Computed values

We ran r2SCAN on HSE06 geometries on the Zr_Hf-Ti_Hf complex in ferroelectric orthorhombic hafnium oxide (charge -2, spin 1, about C1 symmetry, nucleus: Hf with 7 O at 2.06 to 2.28 Å, 3.51 Å from the atom with the most spin) (remark: hardly checked against measurements for such a metal; the electron may be partly the host's own; the isotropic part lacks core polarization) and found that its isotropic ¹⁷⁷Hf hyperfine coupling a is 2.57 MHz and its axial ¹⁷⁷Hf hyperfine coupling b (A∥ = a + 2b) is 0.13 MHz.